Cl adsorbed on clean Ge(100)-p(2×2) with tilted dimers, 9.4 atoms/nm², A = 1.28 nm² per surface cell
functional: HSE06//r²SCAN+rVV10
remark: a rebuilt layer, which a real surface needn't reach; r2SCAN+rVV10 missed its lab check on level shifts
highest occupied level of the slab's upper half (relative to vacuum): -6.81 eV
lowest unoccupied level of the slab's upper half (relative to vacuum): -5.21 eV

a regular As-As bond with added O near the interface of Al2O3 on As-terminated GaAs(001), 1.0 Å into the GaAs from interface 1, the upper As-terminated (001) face of GaAs against Al2O3
functional: HISS
remark: one site in one model; the passivant doesn't stay bonded at the defect; the defect moves or rebonds away from this site; includes a wider rearrangement of the stack; not checked against measurements
passivation reaction energy (negative if exothermic) exchanging atoms with O2 molecules (Fermi level at mid-gap of GaAs): -2.23 eV
passivation reaction energy (negative if exothermic) from H2O, releasing H2 (Fermi level at mid-gap of GaAs): 0.53 eV

diffusion of the interstitial C along the coincidence interface of tetragonal WSi2(110) with Si-terminated 3C-SiC(111), 4:9 coincidence cell, rotation angle 0.2°, SiC strained by -1.7% and -2.5%
functional: DFT (PBEsol)
remark: the same calculation in r2SCAN missed its lab check; an idealized interface
segregation energy from the same defect in bulk WSi2 (negative if bound): -3.92 eV

clean hexagonal La₂O₃(0001), ordered monolayer of the thiol C12H26S (R-SH → RS* + H*, R = dodecyl, H* on a surface anion), 2-molecule cell, 3.74 molecules/nm²
functional: rev-vdW-DF2
remark: this kind of calculation missed its lab check; such changes were mostly too negative; includes a rearrangement of the surface
change in work function on coating (the step in the vacuum level, with no band bending): -0.46 eV

NbC (Fm-3m), in tension along [111], other stresses relaxed
functional: r2SCAN meta-GGA
remark: this method missed its lab check; in r2SCAN an instability sets in before the peak
ideal tensile strength (first peak of the true stress): 80.8 GPa
ratio of the ideal strength to the Young's modulus: 0.178

Sb_4 on clean InP(110), putative global minimum, unreacted with the surface
functional: HSE06+D3(BJ)//r²SCAN+rVV10
remark: the same calculation in r2SCAN+rVV10 missed its lab check
binding energy per atom against isolated adatoms (positive if bound): 0.87 eV
binding energy per atom against free atoms (positive if bound): 3.02 eV
energy to split into adsorbed clusters of 2 and 2 atoms: 1.95 eV

O_i in a-In-Ga-O (In:Ga = 2:1), site hosting a peroxide anion at net defect charge 0, cation–O distances 1.92 Å (Ga) and 2.18 Å (In) for one atom, 2.15 and 2.26 Å (both In) for the other
functional: HSE06 (relaxed in HSE06)
remark: a learned potential made the glass; not checked against measurements, and a related check on crystals missed; the RPA puts such levels lower in energy; one site in one model
transition level below conduction band (0/-2): 0.82 eV

rutile-structured SnO₂(110) after surface fluorination to 9.3 F/nm², reaction Sn(HCOO)3* + F* + HCOOH(g) → Sn(HCOO)4* + HF(g) at a top Sn atom (originally bonded to 5 O and 1 F), A = 1.29 nm² per surface cell
functional: HSE06-D3(BJ)//r²SCAN+rVV10
remark: not checked against measurements; a state may be metastable; sensitive to the slab's thickness
reaction energy of the ligand's uptake: 1.36 eV

aqueous oxidation of the Ge-H bond of GeH₂(SiH₃)-H (a SiGe cluster model) by peracetic acid with HF, one-step oxidation mechanism, with 3 additional explicit waters, etchant as a preformed complex at 1 M
functional: ωB97M-V/C-PCM//B3LYP-D4
remark: this method missed its lab check; probably too high, as this functional overestimates saddles with a long O-O bond
Gibbs energy of the transition state relative to the separated reactants (Ge-O forms, H-O forms, Ge-H breaks and O-O breaks, 25 °C): 136.1 kJ/mol

diamond cubic Si (Fd-3m), B on Si's site next to Pt on Si's site, in its lowest form at each charge
functional: r2SCAN meta-GGA
lowest principal value of the elastic dipole (positive if it expands the crystal) (charge -1, Fermi level at the valence band top): -17.7 eV
middle principal value of the elastic dipole (positive if it expands the crystal) (charge -1, Fermi level at the valence band top): -17.7 eV
highest principal value of the elastic dipole (positive if it expands the crystal) (charge -1, Fermi level at the valence band top): -3.6 eV

SiH₂I₂* → SiH₂I* + I* elementary reaction on Si-terminated NbSi₂ ((101̄2) facet) with an I precoverage of 5.2 per nm², lateral cell area: 1.53 nm²
functional: harmonic transition-state theory on r²SCAN+rVV10//rev-vdW-DF2
remark: the same calculation in rev-vdW-DF2 missed its lab check on clean surfaces' barriers; the surface itself rearranges; an adsorbed state may be short-lived; a lower path, on which other bonds change too, may exist
log10 of the backward rate constant in s⁻¹ (300 °C, per site at unit coverages): -5.7

O vacancy near the interface of Hf₀.₅Zr₀.₅O₂/SiO₂ on Si(001), 0.2 Å into the Si from interface 4, the lower (001) face of Si against SiO2, at a site bonded to 2 Si
functional: HSE06 hybrid DFT
remark: one site in one model; this method missed its lab check
effective correlation energy U (charge -1): -1.33 eV